| crystal | symmetry | case | lab value | functional | remark | result |
|---|---|---|---|---|---|---|
| monoclinic HfO₂ | - | missing oxygen atom complexed with an aluminum atom occupying a hafnium lattice site, minimum-energy configuration at every charge state | - | DFT (r2SCAN) | not checked against measurements | (+1/0) donor level above the valence band 3.48 eV; pressure derivative of the (+1/0) level position above the valence-band maximum 8 meV/GPa; shift per unit pressure of the (+1/0) trap depth measured from the conduction band edge, E_C − E_T -2 meV/GPa |
| wurtzite GaN | - | ruthenium atom occupying a gallium lattice site, net magnetization 3 μB (q = 0), 4 μB (q = -1), metastable geometry for q = 0 | - | DD-r2SCAN | a lower electronic state was found; the spin is unsure | (0/−1) acceptor level above the valence band 2.60 eV; (0/−1) acceptor level below the conduction band 1.09 eV |
| ZB GaAs | - | titanium atom occupying a gallium lattice site, net magnetization 0 μB (q = +1), 1 μB (q = 0) | GaAs (F-43m): defect level above the valence band 0.6 eV (for Ti, donor, Ti3+/Ti4+, Ga site, capacitance spectroscopy), defect level below the conduction band 1 eV (for Ti, donor, substitutional, DLTS and capacitance transient) | hybrid DFT (HSE06) | - | (+1/0) donor level above the valence band 0.29 eV; (+1/0) donor level below the conduction band 1.06 eV |
| monoclinic As2 Se3 | C2/m | tungsten atom occupying an arsenic lattice site, 4i Wyckoff site, 6 Se neighbours, mean distance 2.68 Å | - | hybrid DFT (HSE06) | spin-orbit coupling matters here, and is left out; less sure for a partly filled d or f shell; a charge may not be stable; this method missed its lab check | (−1/−4) transition level above the valence band 0.97 eV; (−1/−4) transition level below the conduction band 0.05 eV |
| W vacancy (V_W) in an unsupported WSi₂N₄ monolayer | - | - | - | r2SCAN+rVV10 with spin–orbit coupling | such values missed their lab check | (0/−1) acceptor level above the valence band 0.99 eV; (0/−1) acceptor level below the conduction band 1.23 eV; (0/-1) transition level referenced to vacuum -4.22 eV; (−1/−2) double acceptor level above the valence band 1.92 eV; (−1/−2) double acceptor level below the conduction band 0.31 eV; (-1/-2) transition level referenced to vacuum -3.29 eV |
| beta-Si3N4 | P63/m | Ti on Si's site, net spin 0 μB at charge 0 and 1 μB at charge -1 | - | DFT (r2SCAN) | this method missed its lab check | (0/−1) acceptor level above the valence band 3.20 eV; (0/−1) acceptor level below the conduction band 1.79 eV |
| α-quartz SiO2 | P3221 | Nb on Si's site, net spin 0 μB at charge +1 and 1 μB at charge 0 | - | DD-r2SCAN | - | (+1/0) donor level above the valence band 6.17 eV; (+1/0) donor level below the conduction band 4.41 eV |
| Ti on W's site beside an adatom of H in free-standing monolayer 2H-WSe2 | - | - | - | r2SCAN+rVV10 with spin–orbit coupling | the same atoms are lower as another defect; such values missed their lab check | (0/−1) acceptor level above the valence band 0.44 eV; (0/−1) acceptor level below the conduction band 0.97 eV; (0/-1) transition level referenced to vacuum -4.65 eV |
| cubic BAs | F-43m | fluorine atom occupying an arsenic lattice site | - | r2SCAN with HSE06 band edges | - | (+1/0) donor level above the valence band 0.64 eV; (+1/0) donor level below the conduction band 1.19 eV; (0/−1) acceptor level above the valence band 1.13 eV; (0/−1) acceptor level below the conduction band 0.69 eV |
| interstitial Co in a-SiN:H with 20 at.% H | - | mean of per-cell minimum-energy sites | - | PBEsol on r2SCAN geometries | not checked against measurements; the glass is a bond-switching model; the guest binds to a flaw of the glass in some cells; this method may prefer other sites | (+2/+1) double donor level above the valence band 0.57 eV |
| YAl3N4 | Cm | interstitial C, an ordered alloy | - | r2SCAN with HSE06 band edges | a lower state may be missing; a charge may not be stable; the host's gap may be too narrow | (+1/0) donor level above the valence band 2.46 eV; (+1/0) donor level below the conduction band 1.25 eV; (0/−1) acceptor level above the valence band 2.62 eV; (0/−1) acceptor level below the conduction band 1.09 eV |
| Co_Pd substitutional impurity in unsupported 2D penta-PdSe₂ | - | - | - | r2SCAN+rVV10 | such values missed their lab check | (0/−1) acceptor level above the valence band 1.90 eV; (0/−1) acceptor level below the conduction band -0.29 eV; (0/-1) transition level referenced to vacuum -3.72 eV |
| In_S defect in a free-standing 2H-WS₂ monolayer | - | - | - | r2SCAN+rVV10 | such values missed their lab check | (+1/0) donor level above the valence band 0.64 eV; (+1/0) donor level below the conduction band 1.34 eV; (+1/0) transition level referenced to vacuum -5.31 eV; (0/−1) acceptor level above the valence band 1.72 eV; (0/−1) acceptor level below the conduction band 0.25 eV; (0/-1) transition level referenced to vacuum -4.23 eV |
| 4H-SiC | - | carbon divacancy, kk configuration on C sites, total magnetic moment 1 μ_B for q = +1 and 0 μ_B for q = 0 | - | DFT (r2SCAN) | this method missed its lab check | (+1/0) donor level above the valence band 1.31 eV; (+1/0) donor level below the conduction band 1.30 eV |
| monoclinic Ga1 In1 O4 Zn1 | P2/m | missing indium atom complexed with a tin atom occupying an indium lattice site, cation-ordered structure, lowest-energy configuration for each charge state | - | HSEsol | not checked against measurements | (−1/−2) double acceptor level above the valence band 1.15 eV; pressure derivative of the (-1/-2) level position above the valence-band maximum -4 meV/GPa; shift per unit pressure of the (-1/-2) trap depth measured from the conduction band edge, E_C − E_T 27 meV/GPa |
| Sn_Ge in free-standing puckered monolayer GeSe | - | - | - | r2SCAN+rVV10 with spin–orbit coupling | an unsure charge correction; such values missed their lab check | (0/−2) transition level above the valence band 2.04 eV; (0/−2) transition level below the conduction band -0.48 eV; (0/-2) transition level referenced to vacuum -2.93 eV |
| monoclinic ZrO2 | P21/c | C on Zr's site | - | G₀W₀@r2SCAN + r2SCAN relaxation energies | a charge may not be stable; the host's gap may be too narrow; not converged with the cell's size; not checked against measurements | (−1/−2) double acceptor level above the valence band 4.77 eV |
| Ge4Se3S | P-1 | C on S's site, an ordered alloy | - | hybrid DFT (HSE06) | may be too deep; a charge may not be stable; a less sure level | (0/−1) acceptor level above the valence band 0.29 eV; (0/−1) acceptor level below the conduction band 1.18 eV |
| β-MoSi₂ | P6₂22 | tellurium atom occupying a silicon lattice site | - | DD-RSH-CAM | an unsure finite-size correction; a less sure level; may be too deep; a charge may not be stable; this method missed its lab check | (+2/+1) double donor level above the valence band 0.34 eV; (+2/+1) double donor level below the conduction band 0.03 eV; (+1/0) donor level above the valence band 0.35 eV; (+1/0) donor level below the conduction band 0.01 eV |
| an adatom of Bi on free-standing monolayer 2H-MoSe2 | - | - | - | dielectric-dependent range-separated hybrid r2SCAN | such values missed their lab check | (+1/0) donor level above the valence band 0.67 eV; (+1/0) donor level below the conduction band 1.76 eV; (+1/0) transition level referenced to vacuum -5.31 eV |
| monoclinic ordered Hf₀.₅Zr₀.₅O₂ | P2₁ | titanium interstitial, ordered alloy | - | r2SCAN with HSE06 band edges | a lower state may be missing; less sure for a partly filled d or f shell; a charge may not be stable; the host's gap may be too narrow | (+2/+1) double donor level above the valence band 4.12 eV; (+2/+1) double donor level below the conduction band 1.59 eV; (+1/0) donor level above the valence band 4.28 eV; (+1/0) donor level below the conduction band 1.42 eV |
| interstitially incorporated Sb in amorphous SiO₂ | - | mean of per-cell minimum-energy sites | - | DD-PBE0 on r2SCAN geometries | not checked against measurements; a learned potential made the glass | (+3/+2) triple donor level above the valence band 3.09 eV; (+2/+1) double donor level above the valence band 3.95 eV; (+1/0) donor level above the valence band 5.42 eV; (0/−1) acceptor level above the valence band 8.05 eV |
| diamond cubic Si | - | substitutional zinc complexed with substitutional boron, minimum-energy configuration at every charge state | - | hybrid DFT (HSE06) | the pair may not be bound | (−1/−2) double acceptor level above the valence band 0.82 eV; pressure derivative of the (-1/-2) level position above the valence-band maximum -32 meV/GPa; shift per unit pressure of the (-1/-2) trap depth measured from the conduction band edge, E_C − E_T 15 meV/GPa |
| cuprite Cu₂O | - | nitrogen atom occupying an oxygen lattice site, minimum-energy configuration at every charge state | - | DD-r2SCAN | not checked against measurements | (0/−1) acceptor level above the valence band 0.59 eV; pressure derivative of the (0/-1) level position above the valence-band maximum -4 meV/GPa; shift per unit pressure of the (0/-1) trap depth measured from the conduction band edge, E_C − E_T 25 meV/GPa |